DFT results

According to DFT-r2SCAN, NaMn3V4O12 (#204) has a largest atomic moment of 3.50 μB, a magnetisation of 1.07 T, a size of the spin polarisation at Fermi level of 100 % and a lead of parallel spins over the best other order of 25 meV per magnetic atom.